compound	symmetry	theory	remark	result
GaAs0.3125Sb0.6875/In0.75Al0.25P on InP(001)	-	HSE06 + spin-orbit coupling	-	CBM of the second layer relative to the first layer 0.0556 eV; VBM of the first layer relative to the second layer 1.05 eV; calculated band gap of the first layer 0.652 eV; calculated band gap of the second layer 1.76 eV
junction between LaScO3 and BaHf0.75Sn0.25O3 grown on LaScO3(001)	-	a dielectric-dependent hybrid + spin-orbit coupling	-	VBM of the first layer relative to the second layer 0.514 eV; calculated band gap of the first layer 6.17 eV; calculated band gap of the second layer 6.33 eV
A15 Nb3Te(111) grown on fcc Au(111)	-	r2SCAN+rVV10	-	work of separation per unit area 3.24 J/m2; minimum interfacial distance 2.76 angstrom; contact potential -1.68 eV
Be2ZnS3	Fdd2, no. 43	r²SCAN	-	minimal coincident interface area (MCIA) with 4H-SiC(0001) at 2% tolerance 180 Å²; in-plane strain for the closest simple match to a 4H-SiC(0001) substrate 13.9 %
1L-BN/1L-GeI2	-	r2SCAN+rVV10 with HSE06 band edges	-	CBM of the top layer relative to the bottom layer 2.53 eV
Pd(001) on CaCO3(10−14) (calcite structure)	-	r2SCAN+rVV10	this method failed a lab check: a work of adhesion's change between two substrates	interface separation energy 0.750 J/m2; W_adh (upper limit 2 × metal surface energy) 0.748 J/m2; Young's contact angle 130 deg
zinc in aluminum at 600 K	-	r²SCAN	-	Gibbs free energy of grain boundary segregation -0.160 eV; ΔE_seg (deepest site) -0.212 eV; misfit volume ΔV -1.00 Å³
junction between GaAs and In0.125Ga0.875As0.875P0.125 grown on GaAs(001)	-	HSE06 + spin-orbit coupling	-	CBM of the second layer relative to the first layer -0.0813 eV; VBM of the first layer relative to the second layer 0.00114 eV; calculated band gap of the first layer 1.30 eV; calculated band gap of the second layer 1.22 eV